First-principles data

Calculations on WMn2Co4Ge (space group I4_1/amd) with r²SCAN yield a volumetric mass density of 10.22 g/cm^3, a cohesive energy of 4.82 eV per atom and a N(E_F) of 0.16 per eV per atom.
Calculations on SrYb3F8 (space group Pm-3m) with HSE yield a V/N of 15.2 A^3/atom.
With r²SCAN, we obtain for monoclinic chromium(II) sulfide a volumetric mass density of 4.18 g/cm^3 and a cohesive energy of 4.10 eV per atom. Measurements on CrS (C2/c) find a density of 4.14 g/cm³ (monoclinic). Measurements on CrS (phase not stated) find a cohesive energy of 824 kJ/mol (heats of formation).
With GGA-PBE, we obtain for vanadium borate (VBO3) (space group P-1) a calculated band gap E_g of 0.15 eV.
Calculations on NaZnAs (space group P-6m2) with HSE yield a calculated direct band gap of 1.07 eV.
With r²SCAN, we obtain for AlF3 (space group I4/mcm) a magnetic moment of 0.00 μB/atom.
Calculations on SiAsH (space group P3m1) with r²SCAN+rVV10 yield a formation enthalpy of -0.03 eV per atom.
With GGA-PBE, we obtain for Ag2Te2S5 (space group P1) (ISPIN = 1) a formation enthalpy of 0.04 eV per atom.